PBE0 predicts that HgZnSeTe (R3m) has a calculated electronic band gap of 0.77 eV.

PBE gives HfZrO4 (I-4m2) (remark: without LO-TO splitting) a top zone-centre optical mode of 618 cm-1.

PBE gives IrPtSi4 (P4/mmm) (+4.5% shear strain between [100] and [001]) an average distance from each atom to its closest neighbor of 2.471 Å, a minimum first-shell distance around Si of 2.461 Å and a longest Si–neighbour distance in the first coordination sphere of 2.944 Å.

PBEsol gives Zr2GeSiO8 (P3) a cell volume per atom of 24.0 Å³ per atom.

r2SCAN predicts that FeCoNi (I4mm) (at 16 GPa) has a N(EF) of 0.919 states/eV per atom, a Fermi-surface average of vF of 2.980 10⁵ m/s, a spin polarization around the Fermi energy of -72.55 % and a largest on-site spin moment of 2.787 Bohr magnetons.

r2SCAN predicts that PbWO5 (Pm) (on the lattice of HfWO5) has an average distance from each atom to its closest neighbor of 1.905 Å and an average distance from the Pb site to its 6 nearest neighbors of 2.147 Å.

PBE+D3(BJ) gives AgCuO (Cmcm) (+1.5% biaxial strain in the (100) plane) a directionally averaged hole effective mass (harmonic mean) of 0.895 m₀.

HSE06@PBE predicts that a sheet of HfZrS4 has an electron affinity of 4.80 eV.

PBE gives Zn4SnSiO8 (F-43m) a νH of 0.383, a polycrystalline P-wave velocity of 6.048 km s⁻¹, an aggregate shear-wave velocity VS of 2.630 km s⁻¹ and an elastic-constant Debye temperature TD of 396.4 K.

r2SCAN+D4 predicts that wurtzite AlN (P6_3mc) has a directionally averaged hole effective mass (harmonic mean) of 0.684 m₀.

HSE06@PBE predicts that ZrGeO4 (Cmmm) (+2% uniaxial strain along [100]) has a calculated electronic band gap of 3.16 eV.

PBE predicts that Hf4TiCN4 (R3m) (-0.75% uniaxial strain along [11-20]) has a cell volume per atom of 11.4 Å³ per atom.

PBE gives SnHfSiO6 (P1) a directionally averaged hole effective mass (harmonic mean) of 3.836 m₀.

MACE-MPA-0 (machine-learned potential) gives BaMgSe2 (R-3m) (remark: without LO-TO splitting) a top zone-centre optical mode of 231 cm-1.

PBE gives NbMoRuCo (Pmmm) (-2.4% biaxial strain in the (001) plane) a density of electronic states g(E) within roughly 0.2 eV on either side of the Fermi level of 1.042 states/eV per atom, a Fermi-surface average of vF of 4.320 10⁵ m/s and a mean biaxial stress (tension positive) of -6.589 GPa.

PBEsol predicts that AuCu2 (Fd-3m) (remark: without LO-TO splitting) has a top zone-centre optical mode of 347 cm-1.

SCAN predicts that B2 ScAg has a density of electronic states g(E) within roughly 0.2 eV on either side of the Fermi level of 0.667 states/eV per atom and a Fermi-surface average of vF of 5.679 10⁵ m/s.

SevenNet-l3i5 (machine-learned potential) predicts that Sc6GaTe2 (P-62m) (remark: without LO-TO splitting) has a top zone-centre optical mode of 216 cm-1.

r2SCAN gives Ta2VC3 (Immm) (+1.2% biaxial strain in the (001) plane) a density of electronic states g(E) within roughly 0.2 eV on either side of the Fermi level of 0.439 states/eV per atom, a ΔE vs. the undeformed cell of 6.307 meV per atom and a mean biaxial stress (tension positive) of 7.864 GPa.

rSCAN predicts that K2WBr3I3 (R3m) has a density of electronic states g(E) within roughly 0.2 eV on either side of the Fermi level of 1.039 states/eV per atom.

r2SCAN predicts that a sheet of GaSe has an electron affinity of 3.60 eV.

PBEsol predicts that RuCoNiSi6 (P3m1) (+1% uniaxial strain along [1-100]) has a cell length a of 3.846 Å, a lattice parameter c of 9.497 Å, a theoretical density of 5.325 g/cc, an average distance from each atom to its closest neighbor of 2.316 Å, a minimum first-shell distance around Co of 2.257 Å and a longest Co–neighbour distance in the first coordination sphere of 2.355 Å.

PBE gives ordered In0.5Ga1.5O3 (Cm) (at 12 GPa) a calculated electronic band gap of 2.21 eV. Experiment gives In0.5Ga1.5O3 (alloy) a band gap of 4.55 eV (film).

rev-vdW-DF2 predicts that SnPb3O4 (I4mm) has an average electron effective mass of 0.32 m₀.